| compound | space group | theory | result |
|---|---|---|---|
| ZnBeTe2 | #115 | G0W0 from r2SCAN (with r2SCAN's spin-orbit coupling added) | computed least direct gap by G0W0 with spin-orbit coupling 3.01 eV; computed excess of the least direct gap over the band gap by G0W0 with spin-orbit coupling 0.26 eV |
| LaScS3 | #62 | G0W0 from r2SCAN (with r2SCAN's spin-orbit coupling added) | computed least direct gap by G0W0 with spin-orbit coupling 3.37 eV; computed excess of the least direct gap over the band gap by G0W0 with spin-orbit coupling 0.00 eV |
| BaBi2Nb2O9 | I4/mmm | G0W0 from r2SCAN (with r2SCAN's spin-orbit coupling added) | computed least direct gap by G0W0 with spin-orbit coupling 3.27 eV; computed excess of the least direct gap over the band gap by G0W0 with spin-orbit coupling 0.34 eV |
| BaZnO2 | P3121 | G0W0 from r2SCAN (with r2SCAN's spin-orbit coupling added) | computed least direct gap by G0W0 with spin-orbit coupling 4.40 eV |
| Rb2AlH2F3 | #65 | G0W0 from r2SCAN (with r2SCAN's spin-orbit coupling added) | computed least direct gap by G0W0 with spin-orbit coupling 8.06 eV; computed excess of the least direct gap over the band gap by G0W0 with spin-orbit coupling 0.00 eV |
| Mg3WN4 | #31 | G0W0 from r2SCAN (with r2SCAN's spin-orbit coupling added) | computed least direct gap by G0W0 with spin-orbit coupling 5.39 eV; computed excess of the least direct gap over the band gap by G0W0 with spin-orbit coupling 0.21 eV |
| Mg3NF3 | #221 | G0W0 from r2SCAN | computed least direct gap by G0W0 with spin-orbit coupling 7.05 eV; computed excess of the least direct gap over the band gap by G0W0 with spin-orbit coupling 0.00 eV |
| SrIn2P2 | #194 | G0W0 from r2SCAN (with r2SCAN's spin-orbit coupling added) | computed least direct gap by G0W0 with spin-orbit coupling 1.12 eV; computed excess of the least direct gap over the band gap by G0W0 with spin-orbit coupling 0.00 eV |
| 2H-MoS2 | P63/mmc | G0W0 from r2SCAN (with r2SCAN's spin-orbit coupling added) | computed least direct gap by G0W0 with spin-orbit coupling 2.02 eV; computed excess of the least direct gap over the band gap by G0W0 with spin-orbit coupling 0.62 eV |
| InSbTe | #62 | G0W0 from r2SCAN (with r2SCAN's spin-orbit coupling added) | computed least direct gap by G0W0 with spin-orbit coupling 1.06 eV; computed excess of the least direct gap over the band gap by G0W0 with spin-orbit coupling 0.00 eV |
| Sc2Ge2O7 | #227 | G0W0 from r2SCAN (with r2SCAN's spin-orbit coupling added) | computed least direct gap by G0W0 with spin-orbit coupling 6.54 eV; computed excess of the least direct gap over the band gap by G0W0 with spin-orbit coupling 0.10 eV |
| Zr3GeO8 | #121 | G0W0 from r2SCAN (with r2SCAN's spin-orbit coupling added) | computed least direct gap by G0W0 with spin-orbit coupling 6.35 eV; computed excess of the least direct gap over the band gap by G0W0 with spin-orbit coupling 0.20 eV |
| zincblende MgTe | - | G0W0 from r2SCAN (with r2SCAN's spin-orbit coupling added) | computed least direct gap by G0W0 with spin-orbit coupling 3.93 eV; computed excess of the least direct gap over the band gap by G0W0 with spin-orbit coupling 0.00 eV |